Computed values

- gas-phase dissociative electron attachment e⁻ + AlH2(nBu) → AlH2 + nBu⁻: CCSD(T)//ωB97X-D3(BJ) (remark: not checked against measurements) reaction threshold energy from thermochemistry at 0 K 3.32 eV